Simulation summary

W₂Nb₂S₃Se₅ (space group Pm, monoclinic) / GFN1-xTB (tight binding) / density of states within about 0.4 eV of the Fermi energy 0.518 states/eV per atom
SrTiNi₂Bi₂ (space group R3m, rhombohedral) / r²SCAN+rVV10 (remark: doubtful) / density of states within about 0.2 eV of the Fermi energy 0.219 states/eV per atom